| crystal | space group | system | method | remark | thermal conductivity (lattice part, 200 K) [W m-1 K-1] | thermal conductivity (lattice part, 400 K) [W m-1 K-1] | thermal conductivity (lattice part, 600 K) [W m-1 K-1] |
|---|---|---|---|---|---|---|---|
| 4H-SiC | P63mc | interstitial F, 4H polytype, charge -1, no free-carrier scattering, 1e20 defects/cm³, averaged over directions | PBEsol (partly with r²SCAN force constants) + T-matrix and Boltzmann transport | the same calculation in r2SCAN missed its lab check on dopants that give free carriers; the defect's scattering is probably a little low; from a small supercell, whose images affect the defect strongly | 523 | 201 | 127 |